First-principles data

* encounter complex for gas-phase conversion of Sn(C2H5)2(CH3)2 and Zn(C2H5)2 into Sn(C2H5)3(CH3) and Zn(C2H5)(CH3) by ligand exchange, singlet: PW6B95-D3(BJ)//ωB97X-D3(BJ) (remark: not checked against measurements) enthalpy at 298 K relative to the separated reactants -18.9 kJ/mol
* the gas-phase dissociation MnCp(CO)2(PH3)⁺ → Mn(CO)2(PH3)⁺ + Cp: ωB97M-V//ωB97X-D3(BJ) (remark: not checked against measurements; the double hybrid and the other functionals disagree) dissociation energy at 0 K 3.35 eV
* V_O–N complex near the a-HfO2/a-In2O3 interface, 2.0 Å into the amorphous HfO2 from interface 1: HISS (remark: one site in one model; a metastable level in HSE06; includes a wider rearrangement of the stack; the same calculation in HSE06 missed its lab check) transition level above valence band of amorphous In2O3 (+2/+1) 2.57 eV
* amorphous InGaO_x (In/Ga = 2/1), O atom (bonded to 2 In and 1 Ga; 3.13 Å from the defect) at an O vacancy (charge +2; the missing O was bonded to 3 Ga; nearest metals Ga at 2.2 Å, Ga at 2.5 Å, Ga at 2.6 Å, Ga at 2.8 Å and Ga at 3.1 Å): r²SCAN (remark: such values missed their lab check; a learned potential made the glass; the structure isn't a minimum in HSE06) quadrupole coupling C_Q of ¹⁷O 3.46 MHz, field-gradient asymmetry η 0.49
* luzonite-type Ga0.75Al0.25As, Sr substituting for Al (SrAl), an ordered alloy: HSE06 (remark: a charge may not be stable; not checked against measurements) highest stable charge 1 e
* zinc-blende ZnS(110) with 1 ML of H2S (one per surface Zn), one-third dissociated into SH and H, band of the less bonded S-H stretch of hydrogen-bonded SH2 bonded to Zn (one mode per cell) at the reacting site before the step S-H* + HfCl4 → S-HfCl3* + HCl, 1.2 nm² cell: r2SCAN+rVV10 (remark: not checked against measurements) infrared intensity (per cell, field normal to the surface) 0.5 km/mol
* amorphous InZnO_x (In/Zn = 1/3), Zn atom (bonded to 4 O; 3.82 Å from the defect) at an O vacancy (charge +2; the missing O was bonded to 1 In and 2 Zn; nearest metals Zn at 2.2 Å, In at 2.2 Å, Zn at 2.2 Å, Zn at 2.5 Å and Zn at 2.8 Å): r²SCAN (remark: not checked against measurements; a learned potential made the glass; without the cell's charged background, about 0.2 eV higher per unit of positive charge; with the core hole its sign may differ) initial-state Zn 1s binding-energy shift (relative to its element's mean in the defect-free film) -0.34 eV, initial-state Zn 1s binding-energy shift (relative to the same atom without the defect) -0.02 eV
* α-cristobalite SiO2(101) with 4.9 × 10¹⁴ OCH3 cm⁻², etch step (*O)3Si(OCH3) + HF(g) + NH3(g) → (*O)2SiF(OCH3) + *OH + NH3(g) (HF breaking the Si-O back bond, with NH3 as the proton's relay), 1.63 nm² cell: r2SCAN+rVV10 (remark: not checked against measurements) co-adsorption energy of both molecules before reaction (negative if bound) -1.18 eV, reaction energy (from the separated reactants to the separated products) 0.27 eV, reaction energy (from the separated reactants to the separated products, at the best site found) -0.48 eV, reaction energy (from the separated reactants to the adsorbed products, before desorption) -0.34 eV
* interstitial O near the interface of orthorhombic Hf0.5Zr0.5O2(100) on amorphous SiO2, 5.6 Å into the orthorhombic Hf0.5Zr0.5O2 from interface 2, bonded to 2 Hf + 1 O at charge 0, bonded to 2 Hf + 1 Zr at charge -2: HSE06 (remark: one site in one model; this method missed its lab check) effective correlation energy U (charge -1) -1.12 eV
* ZrF4 + SiHCl3 → Zr(SiCl3)F3 + HF (silylation, gas phase): PBE0-D3(BJ)//ωB97X-D3(BJ) (remark: not checked against measurements; an atom bridges the metal and another atom in the product) reaction enthalpy at 298 K 204.5 kJ/mol
* cubic MgO (space group Fm-3m, #225), complex of N substituting for O and Na substituting for Mg (NO–NaMg), charge 0, spin 1, about C2v symmetry, nucleus: Mg with 5 O at 1.99 to 2.09 Å and 1 N at 2.19 Å, 2.19 Å from the atom with the most spin: HSE06 (remark: the isotropic part lacks core polarization) isotropic ²⁵Mg hyperfine coupling a 0.63 MHz, axial ²⁵Mg hyperfine coupling b (A∥ = a + 2b) -0.95 MHz
* gaseous HfH, name: hafnium monohydride: binary-encounter-Bethe (BEB) theory on G0W0 levels//ωB97X-D3(BJ) (remark: not checked against measurements) electron-impact ionization rate coefficient (Maxwellian electrons, kT = 2 eV) 2.1e-15 m³/s, electron-impact ionization rate coefficient (Maxwellian electrons, kT = 3 eV) 8.9e-15 m³/s, electron-impact ionization rate coefficient (Maxwellian electrons, kT = 5 eV) 3.2e-14 m³/s, electron-impact ionization rate coefficient (Maxwellian electrons, kT = 10 eV) 9.7e-14 m³/s
* cubic Ni3Al (space group Pm-3m, #221), He_{i} diffusion, under 1 bar of He, as if the solution stayed dilute and no compound formed: r2SCAN+rVV10 + harmonic transition-state theory on rescaled r2SCAN geometries and vibrations (remark: not checked against measurements; run without spin, though r2SCAN would give the crystal moments) log10 of the permeability in atoms/(m s) (100 °C) -51.4, log10 of the permeability in atoms/(m s) (400 °C) -20.8, log10 of the permeability in atoms/(m s) (800 °C) -6.6
* abstraction reaction Ta(CH3)3Cl2 + F → Ta(CH2)(CH3)2Cl2 + HF in the gas phase: PW6B95-D3(BJ)//ωB97X-D3(BJ) (remark: the same calculation in ωB97M-V missed its lab check on transition metals' reaction enthalpies) reaction enthalpy at 298 K -157.2 kJ/mol
* zinc-blende SiC, Mo substituting for Si (MoSi), 3C polytype, charge +1, spin 1/2, about D2d symmetry, nucleus: C with 4 Si at 1.87 to 1.89 Å, 4.77 Å from the atom with the most spin, mean of 8 alike: PBEsol on HSE06 geometries isotropic ¹³C hyperfine coupling a 3.83 MHz, axial ¹³C hyperfine coupling b (A∥ = a + 2b) 0.43 MHz, net spin on the atom (in its Voronoi cell) 0.004 electrons
* gaseous LuH2, name: lutetium dihydride: binary-encounter-Bethe (BEB) theory on G0W0 levels//ωB97X-D3(BJ) (remark: not checked against measurements) peak total electron-impact ionization cross section 6.46 Å², electron energy at the peak of the ionization cross section 63 eV
* (0001) surface of β-Si3N4 with NH2 and NH coverages of 6.0 and 6.0 nm⁻², C atom (in a molecule with no bond to the surface; bonded to 3 C and Hf; one of 2 alike) of intact adsorbed Hf(MeCp)2Me(OMe), coverage 0.67 per nm²: PBEsol ΔSCF on r2SCAN+rVV10 geometries (remark: not checked against measurements) core-level C 1s binding-energy shift (relative to C bonded to 3 C and Hf in gaseous Hf(MeCp)2Me(OMe)) -1.04 eV
* cluster of 4 magnesium atoms on an octahedrally coordinated (1T) PtSe2 monolayer, unreacted with the surface: r2SCAN+rVV10 (remark: this method missed its lab check; rests on an intact structure that is metastable against reacting with the surface; the flat form isn't level) energy of the heaped or upright form less the flat-lying form 0.18 eV
* cleavage of the Zn–O bond in the Zn(OH)(H2O)2–OSn(OH)3 cluster (a model of In, Ga, Zn or Sn oxide, e.g. IGZO or ITO) by aqueous OH⁻, 3 further explicit waters, etchant at 1 mol/L, hydrolysis: r2SCAN-D4/SMD//B3LYP-D4 (remark: this method missed its lab check; includes the metal's uptake of water; the metal may hold too few waters; forms with a further bridge, which can be much lower, were left out) Gibbs energy of the transition state relative to the separated reactants (Zn-O forms and Zn-O breaks, 25 °C) -93.2 kJ/mol, Gibbs energy of the product complex relative to the separated reactants (25 °C) -117.3 kJ/mol
* amorphous In-Zn oxide (In:Zn = 1:2), O atom (bonded to 1 In and 3 Zn; 2.92 Å from the defect) at an O vacancy holding two H (charge +2; as one H on metal and a hydroxyl; the missing O was bonded to 2 In and 2 Zn; nearest metals Zn at 1.9 Å, In at 2.4 Å, Zn at 2.7 Å, In at 2.7 Å and Zn at 3.1 Å): HSE06 on r2SCAN geometries (remark: such values missed their lab check; a learned potential made the glass; the sign means little, as η is near 1) quadrupole coupling C_Q of ¹⁷O -2.38 MHz
* pristine bixbyite-type In2O3(111), Cl atom (bonded to 2 In of the surface) of reacted BCl3 (split into BCl2 (on O) and Cl (on In)), coverage 0.56 per nm²: HSE06 ΔSCF on r2SCAN+rVV10 geometries (remark: not checked against measurements; other products may be lower) core-level Cl 2p3/2 binding-energy shift (relative to Cl bonded to B in gaseous BCl3) -3.42 eV
* bare (-111) surface of monoclinic HfO2, W atom (in F4W; bonded to 4 F, and to 2 O of the surface) of the adsorbed product of the step WF5* → WF4* + F* (earlier: WF6 dissociates at its bond to F), coverage 0.76 per nm²: PBEsol ΔSCF on r2SCAN+rVV10 geometries (remark: its lab check passed, but had no case like this; its calibration, in a metal, may not carry over; the product may have lower forms; less sure, as electrons probably drifted into a level that the hole pulls down; less sure for a transition metal in a compound) core-level W 4f7/2 binding energy (from the vacuum level of the adsorbate-free surface, calibrated to one measured line) 41.18 eV
* aqueous [Sn(C2H3N3)2(H2O)3]²⁺, roughly square pyramidal, singlet, ligand bound by 2 ring N, protonated at ring N ×2; ligand, in any protonation state: 1,2,4-triazole: ωB97M-V/SMD//B3LYP-D4 with 12 explicit outer waters total intrinsic atomic orbital charge on the outer waters 0.36 e
* atomic Co adsorbed on Co/Si-terminated CoSi(100) precovered with 15.4 Si per nm², 1.56 nm² cell: rev-vdW-DF2 (remark: the surface itself rearranges; the layer is metastable) net Bader charge on the adsorbate -0.56 e, work function change on adsorption -0.01 eV, highest harmonic wavenumber of the adsorbate 262 cm-1